DFT results

r²SCAN with HSE06 band edges gives Mo3Ir on top of HfO2 (remark: a learned potential made the glass; doubtful) a p-type SBH of 3.92 eV.